{"compound": "InAlGaSe3", "space_group": "Cm", "method": "rev-vdW-DF2", "ΔH_f [eV atom⁻¹]": -0.57}
{"compound": "UBC", "space_group": "Cmcm", "method": "MACE-MPA-0 (machine-learned potential)", "ΔH_f [eV atom⁻¹]": -0.49}
{"compound": "CoCuInBi", "space_group": "Pmc21", "method": "DFT (r2SCAN)", "remark": "doubtful: it includes the strain energy of another functional's geometry", "ΔH_f [eV atom⁻¹]": 0.29}
{"compound": "HfZr3Co4Ni4In4", "space_group": "P-43m", "method": "DFT (r2SCAN)", "ΔH_f [eV atom⁻¹]": -0.39}
{"compound": "Na4Cd4P2BiSb", "space_group": "Pm", "method": "DFT (PBEsol)", "ΔH_f [eV atom⁻¹]": -0.22}
{"compound": "Zr4Co3NiSi4", "space_group": "Pm", "method": "DFT (PBEsol)", "ΔH_f [eV atom⁻¹]": -0.95}
{"compound": "In2F3", "space_group": "C2/m", "method": "DFT (r2SCAN)", "ΔH_f [eV atom⁻¹]": -2.26}
{"compound": "RbKGe2H6", "space_group": "Pm", "method": "PET-OMat-S+D3(BJ) (machine-learned potential)", "ΔH_f [eV atom⁻¹]": -0.18}
{"compound": "InSb3Te6", "space_group": "Pm", "method": "r²SCAN+D3(BJ)", "ΔH_f [eV atom⁻¹]": -0.20}
{"compound": "BaIr2As2", "space_group": "I4/mmm", "method": "optB88-vdW", "remark": "doubtful: it includes the strain energy of another functional's geometry", "ΔH_f [eV atom⁻¹]": -0.58}
{"compound": "Cs2GeBr5I", "space_group": "I4mm", "method": "DFT (r2SCAN)", "ΔH_f [eV atom⁻¹]": -1.36}
{"compound": "SbH4Br", "space_group": "P4/nmm", "method": "vdW-DF3-opt1", "ΔH_f [eV atom⁻¹]": 0.01}
{"compound": "V2TiMoO8", "space_group": "Immm", "method": "DFT (PBEsol)", "ΔH_f [eV atom⁻¹]": -2.46}
{"compound": "RuSb", "space_group": "Pnma", "method": "DFT (PBEsol)", "ΔH_f [eV atom⁻¹]": -0.12}
{"compound": "BaSi2", "space_group": "P4332", "method": "MS0", "ΔH_f [eV atom⁻¹]": -0.30, "lab value": "BaSi2 (Pnma): formation enthalpy -36.6 kcal/mol (298 K)"}
{"compound": "Sr2Sb2O2Se3", "space_group": "C2/m", "method": "OFR2", "ΔH_f [eV atom⁻¹]": -1.58}
{"compound": "Hf2CN", "space_group": "P4/nmm", "method": "AM05", "remark": "doubtful: it includes the strain energy of another functional's geometry", "ΔH_f [eV atom⁻¹]": -1.58}
{"compound": "Cs2K2Mg4Sb3As", "space_group": "I4mm", "method": "hybrid DFT (HSE06)", "ΔH_f [eV atom⁻¹]": -0.69}
{"compound": "SnPt3S2Se6", "space_group": "Pm", "method": "MS-B86bl", "remark": "doubtful: it includes the strain energy of another functional's geometry", "ΔH_f [eV atom⁻¹]": -0.32}
{"compound": "Ge2Sn3SiC6", "space_group": "P1", "method": "DFT (r2SCAN)", "ΔH_f [eV atom⁻¹]": 0.75}
{"compound": "BaCdOS", "space_group": "P63mc", "method": "SevenNet-0 (machine-learned potential)", "ΔH_f [eV atom⁻¹]": -1.68}
{"compound": "MgScS2", "space_group": "R-3m", "method": "r²SCAN+D3(BJ)-ATM", "ΔH_f [eV atom⁻¹]": -1.92}
{"compound": "SrMg2Rh2", "space_group": "I4/mmm", "method": "DFT (LDA)", "ΔH_f [eV atom⁻¹]": -0.25}
{"compound": "SnPb4HgSe6", "space_group": "C2", "method": "hybrid DFT (HSE06)", "remark": "doubtful: it includes the strain energy of another functional's geometry", "ΔH_f [eV atom⁻¹]": -0.48}
{"compound": "Mg6Ga5Al", "space_group": "Immm", "method": "MACE-MPA-0 (machine-learned potential)", "ΔH_f [eV atom⁻¹]": -0.12}
{"compound": "Fe6Mn2Co", "space_group": "R-3", "method": "DFT (PBEsol)", "ΔH_f [eV atom⁻¹]": 0.05}
{"compound": "PtNb2Te6", "space_group": "C2/m", "method": "rVV10", "ΔH_f [eV atom⁻¹]": -0.34}
{"compound": "Mg3La3PdAu2", "space_group": "P-62m", "method": "DFT (r2SCAN)", "ΔH_f [eV atom⁻¹]": -0.69}
{"compound": "RaCa2As2", "space_group": "P-3m1", "method": "DFT (r2SCAN)", "ΔH_f [eV atom⁻¹]": -1.37}
{"compound": "Sn3Ge2Si7", "space_group": "Cm", "method": "DFT (PBEsol)", "ΔH_f [eV atom⁻¹]": 0.10}
{"compound": "VNi6Si", "space_group": "P4/mmm", "method": "DFT (r2SCAN)", "ΔH_f [eV atom⁻¹]": -0.31}
{"compound": "SrLuF5", "space_group": "C2/c", "method": "AM05", "remark": "doubtful: it includes the strain energy of another functional's geometry", "ΔH_f [eV atom⁻¹]": -4.05}